Simulation summary

NaLiWF₆ (C2/c) by r2SCAN+U => electron effective mass 44.00 mₑ
NdI2Br (C2/m) by r2SCAN+rVV10 => electron effective mass 1.10 mₑ
KNaFeO₃ (C2/c) by r2SCAN+U => electron effective mass 2.90 mₑ
Cu₂CdGeSeS₃ (Cm) by r²SCAN => electron effective mass 0.14 mₑ
Co₄InO₈ (C2/m) by r2SCAN+U => electron effective mass 8.20 mₑ
C₁₃H₁₀N₂O₆ (P1̄) by r2SCAN+rVV10 => electron effective mass 7.30 mₑ
Tl₄Pu₃TiS₈ (R3̄m) by r2SCAN+rVV10 => electron effective mass 9.50 mₑ
KPrGeSe4 (P21) by r2SCAN+rVV10 => electron effective mass 1.20 mₑ